When B2H6 adsorbed on p(2×2) asymmetric-dimer structure of clean Si(100) (1.18 nm² supercell) is calculated with optB88-vdW//r2SCAN+rVV10 (remark: not checked against measurements), the molecular adsorption energy (negative if bound) is -0.44 eV.
We ran PBE0-D3(BJ) on gaseous ZnCl(NiPr2) and found that its dipole moment is 2.90 D, its HOMO energy is -6.06 eV, its calculated HOMO-LUMO gap is 5.51 eV, its zero-point energy is 512.2 kJ/mol, its standard entropy at 298 K is 470 J/(mol K) and its harmonic wavenumber of the strongest infrared band is 3128 cm-1.
When a freestanding anatase (I41/amd) TiO2 (100) slab with 3 cation layers (nothing adsorbed on either face) is calculated with HSE06 on r2SCAN+rVV10 geometries (remark: not checked against measurements; these methods wrongly put other TiO2 phases below rutile), the energy of the crystal that it was cut from relative to the bulk rutile (P42/mnm) phase is -91.7 meV per cation.
When the gas-phase dissociative electron attachment e⁻ + GeHBr2 → GeBr2 + H⁻ is calculated with r2SCAN-D4//ωB97X-D3(BJ) (remark: not checked against measurements), the thermochemical threshold energy at 0 K is 0.78 eV.
When the gas-phase dissociative ionization e⁻ + SiHClBrI → SiHClBr + I⁺ + 2 e⁻ is calculated with PBE0-D3(BJ)//ωB97X-D3(BJ) (remark: not checked against measurements), the thermochemical threshold energy at 0 K is 13.43 eV.
When [LaCl(H2O)7]2+ in water (square antiprism, S = 0) is calculated with B3LYP-D4/C-PCM with no outer waters, the highest harmonic wavenumber is 3842 cm-1.
When an O atom (neighbours Ga at 1.85 Å (which has 4 O), In at 2.10 Å (5 O), In at 2.19 Å (6 O)) in amorphous 3:1:1 indium-gallium-zinc oxide (melt-quench model no. 2, without defects, 1 eV smearing, energy calibration from the experimental ZnO peak position) is calculated with LAK with a full core hole on r2SCAN geometries (remark: not checked against measurements; a learned potential made the glass), the peak cross-section of the O K-edge absorption (1st of 2 peaks) is 1.31 Mb and the peak cross-section of the O K-edge absorption (2nd of 2 peaks) is 0.69 Mb.
We ran DLPNO-CCSD(T)/CBS//B3LYP-D4 plus ωB97M-V/SMD solvation on the reaction HF + Si(OH)2(CH2SiH3)2 → SiH3(CH3) + SiF(OH)2(CH2SiH3) in aqueous solution (1 M undissociated species in pure water, implicit solvent only) (remark: checked against only a few measurements; the continuum hydrates HF too weakly) and found that its Gibbs energy of reaction at 25 °C is -136.2 kJ/mol.
We ran HSE06 ΔSCF on a Si atom (bonded to 4 O at 1.60 to 1.65 Å; 3.4 Å from the defect's centre; 2.3 Å into the amorphous SiO2 from the interface) at interstitial H (charge +1; 2.1 Å into the amorphous SiO2 from the interface) in a stack of amorphous SiO2 capped with amorphous HfO2 (remark: atoms' shifts narrowly missed their lab check; one small model of the interface; the frozen core made Si's shifts 12% too large in test molecules; not converged with the cell's size) and found that its core-level Si 2p binding-energy shift (relative to the same atom without the defect) is 0.27 eV.
We ran optB88-vdW//PBE0-D3(BJ) on the gas-phase reaction Hf(CH3)2Cp2 → Hf(CH2)Cp2 + CH4 (remark: not checked against measurements) and found that its reaction enthalpy at 298 K is 164.1 kJ/mol.
When Pd at the Σ9 (114)[1-10] symmetric tilt grain boundary in bcc Mo (one solute atom per 0.84 nm²) is calculated with r2SCAN meta-GGA (remark: not checked against measurements), the free-surface segregation energy from a substitutional site in bulk Mo (negative if bound) (solute at its most stable site on either fracture surface) is -1.98 eV.
When a C atom (in C5H7O2; bonded to H and 2 C) of reacted acetylacetone (enol) (split into C5H7O2 (on Hf) and H (on N)) on aminated (001)-oriented monoclinic HfO2 with surface densities of 3.8 nm⁻² for bridging NH2 and 3.8 nm⁻² for bridging OH (at a coverage of 0.95/nm²) is calculated with HSE06 ΔSCF on r2SCAN+rVV10 geometries (remark: not checked against measurements; the surface is metastable, as it has a lower form; other products may be lower), the core-level C 1s binding-energy shift (relative to C bonded to H and 2 C in gaseous Hacac) is -0.77 eV.